1. AlGa2As3 [No. 156], point defect As_i^0, 24-atom supercell: PBE0 (remark: doubtful) net spin magnetic moment per cell 1 Bohr magnetons
2. Cd3Mg2O5 [No. 12], point defect v_Mg^0, 30-atom supercell: DFT (LDA) net spin magnetic moment per cell 2 Bohr magnetons, max. atomic spin moment ms 0.167 Bohr magnetons